According to r2SCAN, MgIr$_2$Si$_2$ (No. 139) has an Im ε$_{inter}$ at ħω = 0.5 eV of 30, an Im ε$_{inter}$ at ħω = 0.75 eV of 21, an Im ε$_{inter}$ at ħω = 1 eV of 25, an Im ε$_{inter}$ at ħω = 1.25 eV of 19, an Im ε$_{inter}$ at ħω = 1.5 eV of 13 and an Im ε$_{inter}$ at ħω = 2 eV of 21.
According to r2SCAN, Pd$_2$Se$_3$ (No. 167) has an Im ε$_{inter}$ at ħω = 3 eV of 9.1 and an Im ε$_{inter}$ at ħω = 5 eV of 2.8.
At the r2SCAN level, Nd$_3$Tl$_5$ (No. 63) shows an Im ε$_{inter}$ at ħω = 3 eV of 15 and an Im ε$_{inter}$ at ħω = 5 eV of 6.9.
According to r2SCAN, Ta$_2$MnCo (No. 225) has an Im ε$_{inter}$ at ħω = 0.5 eV of 30, an Im ε$_{inter}$ at ħω = 0.75 eV of 46, an Im ε$_{inter}$ at ħω = 1 eV of 27, an Im ε$_{inter}$ at ħω = 1.25 eV of 22, an Im ε$_{inter}$ at ħω = 1.5 eV of 20 and an Im ε$_{inter}$ at ħω = 2 eV of 21.
According to r2SCAN, CaNiGa$_4$ (No. 63) has an Im ε$_{inter}$ at ħω = 3 eV of 14 and an Im ε$_{inter}$ at ħω = 5 eV of 5.6.
According to r2SCAN, Eu$_5$V$_3$O$_7$S$_6$ (No. 59) has an Im ε$_{inter}$ at ħω = 3 eV of 6.5 and an Im ε$_{inter}$ at ħω = 5 eV of 4.6.
At the r2SCAN level, Ag$_6$InO$_8$Cl (No. 225) shows an Im ε$_{inter}$ at ħω = 0.5 eV of 23, an Im ε$_{inter}$ at ħω = 0.75 eV of 7.8, an Im ε$_{inter}$ at ħω = 1 eV of 2.5, an Im ε$_{inter}$ at ħω = 1.25 eV of 1.7, an Im ε$_{inter}$ at ħω = 1.5 eV of 2.1 and an Im ε$_{inter}$ at ħω = 2 eV of 2.4.
At the r2SCAN level, Mg$_3$IrPt$_2$ (No. 65) shows an Im ε$_{inter}$ at ħω = 3 eV of 9.0 and an Im ε$_{inter}$ at ħω = 5 eV of 5.5.
According to r2SCAN, Ti$_7$TaN$_8$ (No. 225) has an Im ε$_{inter}$ at ħω = 0.5 eV of 32, an Im ε$_{inter}$ at ħω = 0.75 eV of 13, an Im ε$_{inter}$ at ħω = 1 eV of 6.1, an Im ε$_{inter}$ at ħω = 1.25 eV of 4.4, an Im ε$_{inter}$ at ħω = 1.5 eV of 2.8 and an Im ε$_{inter}$ at ħω = 2 eV of 1.6.
According to r2SCAN+rVV10, LaTe (lanthanum monotelluride) (No. 194) has an Im ε$_{inter}$ at ħω = 3 eV of 5.1 and an Im ε$_{inter}$ at ħω = 5 eV of 9.3.
At the r2SCAN level, MgCu$_2$Zn$_6$ (No. 71) shows an Im ε$_{inter}$ at ħω = 3 eV of 13 and an Im ε$_{inter}$ at ħω = 5 eV of 3.4.
At the r2SCAN level, Sr$_2$In$_7$ (No. 164) shows an Im ε$_{inter}$ at ħω = 0.5 eV of 96, an Im ε$_{inter}$ at ħω = 0.75 eV of 65, an Im ε$_{inter}$ at ħω = 1 eV of 40, an Im ε$_{inter}$ at ħω = 1.25 eV of 40, an Im ε$_{inter}$ at ħω = 1.5 eV of 32 and an Im ε$_{inter}$ at ħω = 2 eV of 19.
At the r2SCAN level, Ga$_3$Sn (No. 139) shows an Im ε$_{inter}$ at ħω = 0.5 eV of 74, an Im ε$_{inter}$ at ħω = 0.75 eV of 34, an Im ε$_{inter}$ at ħω = 1 eV of 39, an Im ε$_{inter}$ at ħω = 1.25 eV of 49, an Im ε$_{inter}$ at ħω = 1.5 eV of 48 and an Im ε$_{inter}$ at ħω = 2 eV of 29.
At the r2SCAN level, Ca$_2$RhGe (No. 38) shows an Im ε$_{inter}$ at ħω = 0.5 eV of 23, an Im ε$_{inter}$ at ħω = 0.75 eV of 11, an Im ε$_{inter}$ at ħω = 1 eV of 13, an Im ε$_{inter}$ at ħω = 1.25 eV of 18, an Im ε$_{inter}$ at ħω = 1.5 eV of 25 and an Im ε$_{inter}$ at ħω = 2 eV of 16.
According to r2SCAN, Sc$_2$Rh$_5$SnB$_2$ (No. 127) has an Im ε$_{inter}$ at ħω = 0.5 eV of 45, an Im ε$_{inter}$ at ħω = 0.75 eV of 36, an Im ε$_{inter}$ at ħω = 1 eV of 30, an Im ε$_{inter}$ at ħω = 1.25 eV of 23, an Im ε$_{inter}$ at ħω = 1.5 eV of 22 and an Im ε$_{inter}$ at ħω = 2 eV of 20.
According to r2SCAN, Y$_2$ScIn (No. 44) has an Im ε$_{inter}$ at ħω = 3 eV of 11 and an Im ε$_{inter}$ at ħω = 5 eV of 6.1.
According to r2SCAN, Sc2AuZn2 (I4mm) has an Im ε$_{inter}$ at ħω = 3 eV of 16 and an Im ε$_{inter}$ at ħω = 5 eV of 7.5.
At the r2SCAN level, La2Pd3Ge4Si (P-4m2) shows an Im ε$_{inter}$ at ħω = 0.5 eV of 65, an Im ε$_{inter}$ at ħω = 0.75 eV of 44, an Im ε$_{inter}$ at ħω = 1 eV of 32, an Im ε$_{inter}$ at ħω = 1.25 eV of 29, an Im ε$_{inter}$ at ħω = 1.5 eV of 23 and an Im ε$_{inter}$ at ħω = 2 eV of 18.
According to r2SCAN, Nb$_7$P$_4$ (No. 12) has an Im ε$_{inter}$ at ħω = 0.5 eV of 113, an Im ε$_{inter}$ at ħω = 0.75 eV of 69, an Im ε$_{inter}$ at ħω = 1 eV of 48, an Im ε$_{inter}$ at ħω = 1.25 eV of 35, an Im ε$_{inter}$ at ħω = 1.5 eV of 29 and an Im ε$_{inter}$ at ħω = 2 eV of 23.
According to r2SCAN, Ca$_4$InSn$_3$ (No. 25) has an Im ε$_{inter}$ at ħω = 3 eV of 12 and an Im ε$_{inter}$ at ħω = 5 eV of 6.0.
At the r2SCAN level, Ca$_2$Zn$_2$Ga (No. 71) shows an Im ε$_{inter}$ at ħω = 3 eV of 7.4 and an Im ε$_{inter}$ at ħω = 5 eV of 5.1.
According to r2SCAN, YZr$_2$Ru$_3$ (No. 123) has an Im ε$_{inter}$ at ħω = 0.5 eV of 30, an Im ε$_{inter}$ at ħω = 0.75 eV of 16, an Im ε$_{inter}$ at ħω = 1 eV of 17, an Im ε$_{inter}$ at ħω = 1.25 eV of 25, an Im ε$_{inter}$ at ħω = 1.5 eV of 27 and an Im ε$_{inter}$ at ħω = 2 eV of 19.
At the r2SCAN level, Y$_2$RuAuGa$_4$ (No. 38) shows an Im ε$_{inter}$ at ħω = 0.5 eV of 65, an Im ε$_{inter}$ at ħω = 0.75 eV of 27, an Im ε$_{inter}$ at ħω = 1 eV of 23, an Im ε$_{inter}$ at ħω = 1.25 eV of 26, an Im ε$_{inter}$ at ħω = 1.5 eV of 23 and an Im ε$_{inter}$ at ħω = 2 eV of 22.
At the r2SCAN+rVV10 level, Y$_8$Si$_3$PTe$_3$ (No. 166) shows an Im ε$_{inter}$ at ħω = 3 eV of 8.9 and an Im ε$_{inter}$ at ħω = 5 eV of 8.2.